First-principles data

According to HSE12s, ordered Mg3PdAl0.5Ga0.5 in Pmm2 (under uniaxial strain of -0.5% in the [010] direction) has a volume per atom of 19 Å3/atom.

At the GGA-PBEsol level, Ni2Pd4Cu3In3 in P3m1 (at p = 6 GPa) shows a volume per atom of 14 Å3/atom.

At the MACE-MPA-0 (machine-learned potential) level, Nb2Cr3Ru in R-3m shows a volume per atom of 14 Å3/atom.

According to GGA-PBEsol, FeRh2In in Pm-3m has a volume per atom of 15 Å3/atom.